Computed values

the reaction Ru(OH)* → RuO* + H* on Ru(10-15) | RPBE//rev-vdW-DF2 (remark: this method puts whole depositions too far uphill) | surface reaction energy ΔE, each adsorbate in its own cell -0.47 eV
In2O3 with an amorphous structure, reaction In-O + H2O → In-OH + H-O of one molecule with one In-O bond, one typical site: 2.15 Å bond, attacked In with 5 O neighbors, leaving O with 4 In neighbors, angles to the bond 96°, 102° and 110° | r2SCAN+rVV10 (remark: this method missed its lab check on reaction energies; a learned potential made the glass; other bonds change too; the search is unsure in glasses with a metal; the molecule falls apart with no barrier; the attacked bond doesn't fully break; counted from a lower form of the glass) | energy of reaction from the separated gas molecule and glass, negative when energetically favored 0.53 eV
hydroxylated α-Al2O3(0001), with 15.3 bridging OH per nm², reaction OH* + EtSH → SEt* + H2O (surface group's replacement), 1.37 nm² cell | r2SCAN+rVV10 (remark: not checked against measurements; the product isn't quite the equation's) | reaction energy from separated reactants to separated products 2.53 eV | reaction energy ΔE, separated reactants → adsorbed products (before desorption) 1.53 eV | desorption energy of the gaseous product 1.00 eV
SiH4* + I* -> SiH3* + HI* on Mo (111) | r2SCAN+rVV10//rev-vdW-DF2 (remark: not checked against measurements) | surface reaction energy ΔE, each adsorbate in its own cell 0.60 eV
hydrogenated amorphous SiCN with 39 atomic percent hydrogen (simulated as Si36N22C28H54), reaction Si-CH3 + HF → Si-F + CH4 of one molecule with one Si-CH3 bond, for one typical 1.87 Å bond joining the target Si (neighbors: 1 H, 3 C) to the leaving C (neighbors: 3 H, 1 Si, angles to this bond 105°, 113° and 114°) | r2SCAN on r2SCAN+rVV10 geometries (remark: the same calculation in r2SCAN+rVV10 missed its lab check on reaction energies; the glass is a bond-switching model) | reaction energy (relative to the gas-phase molecule and pristine glass, by-product in the gas phase, negative if exothermic) -1.78 eV
amorphous Si3N4 with 4.3 NH2 and 4.3 NH per nm², reaction PH3 → PH2* + H* (with the H going to the surface's N, opening one of the surface's Si-N bonds), 1.16 nm² cell | ωB97M-V//r2SCAN+rVV10 (remark: not checked against measurements; its edge-sharing tetrahedra may be unusually reactive; one patch of a glass that a learned potential made; the slab has a lower form) | reaction energy from the separated reactants to the adsorbed products, with the surface annealed 0.05 eV
BHCl2(ads) → BCl2(ads) + H(ads) on the Rh(211) surface | r2SCAN+rVV10//rev-vdW-DF2 (remark: not checked against measurements; the slab's lower magnetic state isn't used) | surface reaction energy ΔE, each adsorbate in its own cell -0.32 eV
CH2C(a) → CH2(a) + C(a), NiAl(110), Al/Ni termination | RPBE//rev-vdW-DF2 (remark: not checked against measurements) | surface reaction energy ΔE, each adsorbate in its own cell 1.04 eV
the reaction PF* → F* + P* on Si-terminated Mo3Si(110) | RPBE//rev-vdW-DF2 (remark: not checked against measurements) | surface reaction energy ΔE, each adsorbate in its own cell -1.42 eV
CH3NC(CH3)NCH* dissociation to CH3NC(CH3)NC* + H* on the RhAl(110) surface exposing both Al and Rh | r2SCAN+rVV10//rev-vdW-DF2 (remark: not checked against measurements) | surface reaction energy ΔE, each adsorbate in its own cell 0.00 eV
the reaction cyclo[C(CH2CH3)CH2CH2CH2CH]* → cyclo[C(CH2CH3)CH2CH2CHCH]* + H* on Ir(211) | RPBE//rev-vdW-DF2 (remark: not checked against measurements) | surface reaction energy ΔE, each adsorbate in its own cell -0.59 eV
Ge(100)-(2×1), with one Cl on each dimer atom, etch step (*Ge)GeCl3 + *Ge-Cl → *Ge-*Ge + GeCl4(g), where the two that stay were already bonded before the step (GeCl4 leaving, with a neighbour's Cl; once the site has reacted with 2 Cl2), 1.28 nm² cell | HSE06-D3(BJ)//r2SCAN+rVV10 (remark: r2SCAN+rVV10 missed its lab check on desorption; includes the strain of a crowded layer) | energy change of reaction through to fully separated products -0.19 eV
reaction Al(CH3)3* + RuCl2(CO)3* → Al(CH3)3Cl* + RuCl(CO)3* on the Al-terminated RuAl(100) surface | r2SCAN+rVV10//rev-vdW-DF2 (remark: this method puts whole depositions too far uphill; an adsorbate has partly split) | surface reaction energy ΔE, each adsorbate in its own cell -0.68 eV
CH2CHC(ads) → CHCHC(ads) + H(ads) on the Ni(111) surface | r2SCAN+rVV10//rev-vdW-DF2 (remark: not checked against measurements) | surface reaction energy ΔE, each adsorbate in its own cell -0.13 eV
surface step SiCl3F(ads) → SiCl2F(ads) + Cl(ads) on CsCl-structured RuSi(110) with mixed Ru/Si termination | rev-vdW-DF2 (remark: not checked against measurements) | surface reaction energy ΔE, each adsorbate in its own cell -1.00 eV
amorphous SiO2 with 4.1 OH per nm², reaction O-H* + MoCl5 → O-MoCl4* + HCl at a full inhibitor layer of ethanol (bound by EtOH + OH* → C2H5O* + H2O; 3.4 per nm²), less one molecule per cell,, 1.45 nm² cell | HSE06-D3(BJ)//r2SCAN+rVV10 (remark: not checked against measurements; one patch of a glass that a learned potential made; the slab has a lower form) | reaction energy from the separated reactants to the separated products -0.61 eV
*Al(CH3CH(CH2)CH3)3I + *TaI4 → *Al(CH3CH(CH2)CH3)2I + *Ta(CH3CH(CH2)CH3)I4 over Al3Ta(110) (Al-terminated) | RPBE//rev-vdW-DF2 (remark: this method puts whole depositions too far uphill) | surface reaction energy ΔE, each adsorbate in its own cell 1.20 eV
CH2* + O* -> CH* + OH* on W (110) | r2SCAN+rVV10//rev-vdW-DF2 (remark: not checked against measurements) | surface reaction energy ΔE, each adsorbate in its own cell 0.33 eV
reaction Ti(NH3)CpCl2* → Ti(NH2)CpCl2* + H* on N/Ti-terminated TiN(100) | RPBE//rev-vdW-DF2 (remark: this method puts whole depositions too far uphill) | surface reaction energy ΔE, each adsorbate in its own cell -0.46 eV
clean 2×1 surface of pseudomorphic Si0.75Ge0.25(001) with the Si in-plane lattice parameter (in-plane strain −1.0%), reaction As (adatom) + Si (top layer) → As (top layer) + Si (adatom) (an adatom's exchange into the top layer), lateral cell area of 2.36 nm² | rev-vdW-DF2//r2SCAN+rVV10 (remark: not checked against measurements; a bare dimer is flat rather than buckled in some state; one random arrangement of the alloy) | energy of the products relative to the reactants 0.04 eV | ΔEr (product at best site found) -0.28 eV
reaction ScCp2Cl* + Al* → ScCp2* + AlCl* on Al/Sc-terminated Al3Sc(111) | rev-vdW-DF2 (remark: this method puts whole depositions too far uphill) | surface reaction energy ΔE, each adsorbate in its own cell 0.07 eV
clean silicon (001) surface with a 2×1 reconstruction, reaction GeH2(g) → GeH2* (addition to dangling bonds; the Ge atom bridges the two sites) at neighbouring atoms of two dimers in one row (bare Si and bare Si), lateral cell area of 2.36 nm² | RPBE//r2SCAN+rVV10 (remark: not checked against measurements; a state with two lone dangling bonds may have a lower, spin-polarized form) | reaction energy relative to the separated reactants -2.13 eV
loss of one Cl atom from adsorbed Si2Cl6 to the surface, forming SiCl2SiCl3* and Cl*, on Si-terminated NbSi2(10-12) | optB88-vdW//rev-vdW-DF2 (remark: not checked against measurements) | surface reaction energy ΔE, each adsorbate in its own cell -1.23 eV
reaction Ti(CH3CH(CH3)O)4* + H* → Ti(CH3CH(CH3)O)3* + CH3CH(CH3)OH* on Si-terminated C49-TiSi2(021) (axes a < c < b) | r2SCAN+rVV10//rev-vdW-DF2 (remark: this method puts whole depositions too far uphill) | surface reaction energy ΔE, each adsorbate in its own cell 0.79 eV